DFT (r2SCAN) run on nickel metaborate in C2/c finished: shear modulus = 126 GPa, Young's modulus = 315 GPa
HSE06+D3 run on Sb₂SiZn in I-42d finished: computed least direct gap = 1.40 eV, density = 5.32 g/cm³, energy above competing phases = 59 meV/atom